{"compound": "interstitially dissolved C at the [001] symmetric tilt Σ5 (210) boundary in CsCl-type NiAl", "system": "one impurity atom per 0.73 nm²", "method": "RPBE", "remark": "not checked against measurements", "lowest segregation energy relative to an interstitial site in bulk NiAl (negative = favored) [eV]": -1.57}